| Compound | Symmetry | System | Method | Remark | Result |
|---|---|---|---|---|---|
| 3-hexyne adsorbed on bare monoclinic WO3(001) | - | adsorbed without dissociation, 0.92/nm² | r2SCAN+rVV10 | the gap nearly closes, so it's sensitive to the cell and method | nonlocal dispersion component of E_ads -0.50 eV |
| methylated amorphous SiO2 (a model of SiOCH), with 2.8 Si-CH3 and 1.4 OH per nm² | - | reaction OH* + EtOH → OEt* + H2O (EtOH = ethanol), 1.45 nm² cell | HSE06-D3(BJ)//r2SCAN+rVV10 | r2SCAN+rVV10 missed its lab check on barriers; one patch of a glass that a learned potential made; the slab may have a lower form | activation energy from the adsorbed state 1.33 eV; ETS relative to the separated reactants 0.55 eV |
| MoOBr₃* → MoOBr₂* + Br* on the Si-terminated Mo₃Si(110) surface | - | - | rev-vdW-DF2 | this method puts whole depositions too far uphill | reaction energy E_rxn, non-interacting separate adsorbates -0.24 eV |
| molybdenite (molybdenum(IV) sulfide) | P6₃/mmc | V_{S}–N_{S} pair, 2H polytype, at the measured lattice, charge +1, C3v symmetry, atom: the defect's N, with 3 Mo as neighbours | DFT (r2SCAN) | the structure may be metastable in r2SCAN | on-site IFC along the stiffest principal axis (rest of the lattice fixed) 23.8 eV/Å²; on-site force constant along the intermediate principal axis (all other atoms fixed) 23.6 eV/Å²; self-force constant along the softest principal axis with the rest of the lattice frozen 8.63 eV/Å² |
| gaseous Pd(hfac)2 | - | hfac: hexafluoroacetylacetonato | ωB97M-V//PBE0-D3(BJ) | - | spin multiplicity of the lowest-energy spin state 1 |
| the gas-phase dissociative electron attachment e⁻ + La(SH)2 → La(SH) + SH⁻ | - | - | CCSD(T)//ωB97X-D3(BJ) | not checked against measurements | 0 K thermochemical limit for the reaction 1.44 eV |
| InGaZnO₄ (amorphous, quench rate = 270 K/ps) | - | 12 O atoms (those within 4 Å of the defect) at an O vacancy holding one H (charge -1; as H on metal; the missing O was bonded to 1 In, 1 Ga and 1 Zn; nearest metals Zn at 1.5 Å, Ga at 2.0 Å, In at 2.8 Å, In at 3.2 Å and Ga at 3.3 Å) | DFT (r2SCAN) | not checked against measurements; a learned potential made the glass; it may ionize in a larger cell; metals trap two of the electrons, and in HSE06 such forms are almost never as stable as charge +1; without the cell's charged background, about 0.2 eV higher per unit of positive charge | average initial-state O 1s BE shift vs. the same atoms in the defect-free cell -0.08 eV |
| gas-phase adduct of SiCl₄ with N₂H₄ preceding protonolysis to SiCl₃NHNH₂ and HCl | - | singlet state | PBE0-D3(BJ)//ωB97X-D3(BJ) | not checked against measurements | enthalpy at 298 K with respect to the infinitely separated reactants -30.3 kJ/mol |
| an O vacancy with added H near the interface of amorphous Al2O3 on bixbyite In2O3(001) | - | 1.9 Å into the amorphous Al2O3 from interface 1 | TASK | one site in one model; shallow levels aren't counted; the passivant doesn't stay bonded at the defect; includes a wider rearrangement of the stack; its depth differs with its charge | stable defect charge q over the entire band gap of bixbyite-type In₂O₃ 3 e |
| atomic H adsorbed on Ni-terminated δ-Ni2Si(100) (axes b < a < c) | - | - | optB88-vdW//rev-vdW-DF2 | the same calculation in rev-vdW-DF2 missed its lab check | energy of formation from H₂(g) -0.22 eV |
| adsorbate-free MgO(100) | - | reaction Mg(Me2amd)* + H(Me2amd)(g) → Mg(Me2amd)2* + H* (on O) (Me2amd = N,N'-dimethylacetamidinate) at a top Mg atom (originally bonded to 5 O), 1.41 nm² supercell | RPBE//r2SCAN+rVV10 | not checked against measurements; a state may be metastable | energy change on ligand uptake 0.94 eV |
| silicon | - | Rh_{Si}, charge 0, spin 1/2, about C3v symmetry, nucleus: Si with 4 Si at 2.35 to 2.36 Å, 7.79 Å from the atom with the most spin, mean of 3 alike | PBEsol on HSE06 geometries | sensitive to the k-mesh | ∫(ρ↑ − ρ↓) dV over the atom's Voronoi cell 0.015 electrons |
| wurtzite Al₀.₆₇Sc₀.₃₃N with Zn on 12.5% of the cation sites and compensating vacancies on 4.17% of the N sites | - | σ = 0, single SQS configuration, Al₂₆Sc₁₆Zn₆N₄₆ | DFT-PBEsol | the same calculation in r2SCAN+rVV10 missed its lab check | ε∞ (E ⊥ c) 5.75; electronic dielectric constant along [0001] 6.23 |
| substitutional C at the Ni site 0.7 Å below the Si-terminated NiSi₂(111) surface | - | C displaced from the lattice site after relaxation | RPBE on rescaled rev-vdW-DF2 geometries | the same calculation in rev-vdW-DF2 missed its lab check on pure metals; reference state: a whole plane shifted sideways, so it may depend on the slab's size | ΔE_seg (this site minus the equivalent site at 3.8 Å depth) -0.24 eV |
| gaseous In(NMe3) | - | name: (trimethylamine)indium | ωB97M-V//ωB97X-D3(BJ) | - | ground-state 2S + 1 value 2 |
| Ni(CO) adsorbate on a Ni/Si-terminated NiSi(010) slab (bulk axes b < a < c) | - | - | rev-vdW-DF2 | - | smallest bond length between Ni of the adsorbate and Si of the surface 2.20 Å; shortest Ni-Ni bond length at the adsorbate/surface interface 2.45 Å; intra-adsorbate Ni–C bond length 1.76 Å; intra-adsorbate C–O bond length 1.15 Å |
| H_i point defect near the interface of a-Al₂O₃ on a-InGa₃Zn₂O₈ | - | distance to interface 2 = 5.5 Å, in a-InGa₃Zn₂O₈, CN(O) = 1 at q = +1, CN(Ga) = 2 at q = -1 | TASK | one site in one model; a metastable level in HSE06; the glass itself may hold the carrier; the same calculation in HSE06 missed its lab check | ε(0/-1) − E_VBM, a-InGa₃Zn₂O₈ 0.65 eV |
| Mo(110) surface reaction step MoCl₅(s) + AlH₂(s) → MoCl₄(s) + AlH₂Cl(s), with (s) denoting an adsorbed surface species | - | - | RPBE//rev-vdW-DF2 | only an estimate, as no saddle converged | Ea relative to separately adsorbed reactants 0.41 eV |
| SiO₂/Si(001) (model 2) | - | Si dangling bond (backed by three Si, a model of the Pb1 centre) near the interface, 1.1 Å into the Si from interface 2, total charge 0, reaction: Si• + H2 → Si-H + H | DFT (r2SCAN) | one path at one site in one model; the released atom ends up bonded, not free; the same calculation in HSE06 missed its lab check | energy of the reaction-path starting point relative to the neutral dangling bond and H₂ at infinite separation 0.16 eV; energy of the transition state with respect to the neutral dangling bond plus free H₂ 1.14 eV; energy of the final state with respect to the neutral dangling bond plus free H₂ 0.53 eV; asymptotic reaction energy (separated reactants to separated products) 1.35 eV |
| Si at the fcc Al Σ5 (310)[001] symmetric tilt GB | - | 1.01 nm² per solute atom | RPBE | only its sign in r2SCAN was checked against measurements | solute-induced change in the work of separation per solute atom in the Rice-Wang model, lowest-energy site on either fracture surface (negative = embrittling) -0.24 eV |
| an isolated pair of neutral C and Xe atoms | - | lowest electronic state found, classical scattering by the repulsive part of the potential, by centre-of-mass energy | scalar-relativistic LDA | not checked against measurements | diffusion cross section at 100 eV 3.14 Å²; diffusion cross section at 300 eV 1.74 Å²; diffusion cross section at 1000 eV 0.807 Å²; diffusion cross section at 3000 eV 0.347 Å² |
| polar o-HfO₂ co-doped on the cation sublattice with In (6.25%) and Nb (6.25%) | - | σ = 0, Hf₂₈In₂Nb₂O₆₄ SQS (one configuration), lowest path found for P reversal of 32 f.u., no constraint on the path | DFT (r2SCAN) | not checked against measurements | ferroelectric switching barrier 56.1 meV per formula unit |
| amorphous In-Ga-Zn oxide (In:Ga:Zn = 1:3:6) | - | Zn atom (bonded to 5 O; 3.69 Å from the defect) at an O vacancy holding two H (charge 0; as two H on metals; the missing O was bonded to 1 Ga and 3 Zn; nearest metals Ga at 1.9 Å, Zn at 2.0 Å, Zn at 2.0 Å, Zn at 2.3 Å and Ga at 3.4 Å) | DFT (r2SCAN) | such values missed their lab check; a learned potential made the glass | ⁶⁷Zn NQCC (C_Q) 14.9 MHz; ηQ 0.35 |
| threefold-coordinated Si with back bonds to one Ge, one O and one Si near the interface of HfO₂/SiO₂ on Si-strained Si₀.₇₅Ge₀.₂₅(001) | - | 0.6 Å into the Si0.75Ge0.25 from interface 1, the upper (001) face of Si0.75Ge0.25 against SiO2, total charge 0, reaction: Si-H + NH3 → Si-NH2 + H2 | DFT (r2SCAN) | one path at one site in one model; an end point may not be fully relaxed; not checked against measurements | ETS − EIS 3.70 eV |